Computed values

[HSE06-D3(BJ)//r2SCAN+rVV10] α-cristobalite SiO2(101) with 4.9 OCH3 per nm², reaction OMe* + RuO4 → RuO4(OMe)* (bound by one of its O in the place of that OMe), 1.63 nm² cell (remark: not checked against measurements): energy change of reaction from isolated reactants to adsorbed products = 0.76 eV